First-principles data

## CH3CH(CH3)OH* → CH3CH(CH3)O* + H* on Ru(0001) precovered with 2.9 PF3/nm², 1.02 nm² of surface per periodic cell
harmonic transition-state theory on optB88-vdW//rev-vdW-DF2 results
remark: the same calculation in rev-vdW-DF2 missed its lab check on clean surfaces' barriers; any barrier to entering the layer is left out; may be too fast, as any rise to the separated fragments isn't counted
log10 of the reaction probability per collision from the gas (300 °C, if the layer doesn't block it): -0.1